First-principles data

Ti2VCN2 (space group C2/m) / LAK / density of states within about 0.4 eV of the Fermi level: 0.404 states/eV per atom
Y3Pt2Ga9 (space group Immm, no. 71), +1% isotropic strain within the (100) plane / PBE / density of states within about 0.4 eV of the Fermi level: 0.339 states/eV per atom / energy relative to the unstrained cell: 1.736 meV/atom / mean in-plane stress, positive in tension: 1.620 GPa